Simulation summary

XeF2 on clean NiSi(010) (Pnma setting, b the shortest axis), coverage 0.89 per nm², reacted: split into Xe (on Ni) and 2 × F (on Si), 2 Xe-F bonds opened
functional: r2SCAN+rVV10
remark: the thin slab distorts; the surface is metastable, as it has a lower form
shortest bond from adsorbate Xe to surface Ni: 2.91 Å
shortest bond from adsorbate F to surface Si: 1.61 Å